1. t-AlF₃: r²SCAN electron mass m* in the basal (ab) plane 0.57 m_e, effective electron mass in the c direction 0.58 m_e
2. ZrV(PO₄)₃ [R3c, #161]: r²SCAN electron mass m* in the basal (ab) plane 5.6 m_e, effective electron mass in the c direction 4.8 m_e
3. Fr₂SbF₈ [C2/m, #12]: r²SCAN effective electron mass in the c direction 26 m_e
4. Rb₂Ag₂PaTe₄ [C2/m, #12]: r2SCAN+rVV10 electron effective mass along b 4.2 m_e, electron effective mass in a direction tilted 15 degrees from the c axis 4.7 m_e, electron effective mass at 15° from the normal to the bc plane 29 m_e
5. 1:2 ordered perovskite Ba₃MgTa₂O₉: r²SCAN electron mass m* in the basal (ab) plane 0.82 m_e, effective electron mass in the c direction 1.2 m_e
6. C9H10ClFO2S [P-1]: r2SCAN+rVV10 m_e*[100] 1.3 m_e, electron effective mass at 12° from the b axis 34 m_e
7. Cs₂ReBr₅Cl [I4mm, #107]: r2SCAN+rVV10 electron mass m* in the basal (ab) plane 3.0 m_e, effective electron mass in the c direction 1.5 m_e
8. PdSO₃ [P2₁/m, #11]: r2SCAN+rVV10 effective electron mass in the c direction 0.28 m_e, electron effective mass along b 0.35 m_e
9. Mn₂VSbO₆ [P2₁/c, #14]: r2SCAN+U electron effective mass along b 4.5 m_e, effective electron mass in the c direction 21 m_e
10. BaCo(SeO₃)₂ [Pnma, #62]: r2SCAN+U m_e*[100] 2.4 m_e, electron effective mass along b 3.8 m_e, effective electron mass in the c direction 4.0 m_e
11. Cs2CeAcSe4 [P2/m]: r2SCAN+rVV10 electron effective mass along b 13 m_e, m_e*[100] 31 m_e
12. RbKTiCl6 [P312]: r2SCAN+rVV10 electron mass m* in the basal (ab) plane 34 m_e, effective electron mass in the c direction 8.0 m_e
13. MgGa2O4 [Cm]: r²SCAN electron effective mass m_e* at 9° from a 0.29 m_e, electron effective mass along b 0.30 m_e, electron effective mass at 9° from c* 0.32 m_e
14. CsICl₂ [R-3m, #166]: r2SCAN+rVV10 electron mass m* in the basal (ab) plane 2.8 m_e, effective electron mass in the c direction 1.1 m_e
15. Li₄P₂O₇ [P-1, #2]: r²SCAN effective mass of electrons (22° from the normal to the a–c plane) 0.58 m_e, electron effective mass at 30° from [10−1] 0.63 m_e, electron effective mass at 8° from [1−11] 0.65 m_e
16. C18H18N2O [P-1]: r2SCAN+rVV10 electron effective mass m_e* at 7° from a 2.5 m_e, electron effective mass at 20° from [011] 5.2 m_e, electron effective mass at 11° from [01−1] 15 m_e
17. K₅O₂Br [Cmcm, #63]: r2SCAN+rVV10 electron effective mass along b 0.44 m_e, m_e*[100] 0.48 m_e, effective electron mass in the c direction 0.48 m_e
18. YbBiCl₆ [C2, #5]: r2SCAN+rVV10 electron effective mass at 4° from [101] 39 m_e
19. VF₃ [P2₁/c, #14]: r2SCAN+U electron effective mass at 18° from the normal to the bc plane 11 m_e, electron effective mass in a direction tilted 18 degrees from the c axis 15 m_e, electron effective mass along b 17 m_e
20. PbC₄O₄ [I4₁/amd, #141]: r²SCAN electron mass m* in the basal (ab) plane 2.3 m_e, effective electron mass in the c direction 0.71 m_e
21. Ba₂NdBiO₆ [C2/m, #12]: r²SCAN electron effective mass at 13° from the normal to the bc plane 0.43 m_e, electron effective mass along b 0.44 m_e, electron effective mass in a direction tilted 13 degrees from the c axis 0.45 m_e
22. CaCN₂ [Pnma, #62]: r²SCAN effective electron mass in the c direction 0.70 m_e, electron effective mass along b 0.75 m_e, m_e*[100] 1.8 m_e
23. Na₃Cd₂Cl₇ [Cmc2₁, #36]: r²SCAN effective electron mass in the c direction 0.47 m_e, electron effective mass along b 0.51 m_e, m_e*[100] 0.55 m_e
24. C₆H₁₇GeN₃S₃ [P-1, #2]: r2SCAN+rVV10 electron effective mass at 18° from the b axis 2.7 m_e, electron effective mass at 24° from the normal to the bc plane 4.5 m_e, electron effective mass at 20° from [101] 8.8 m_e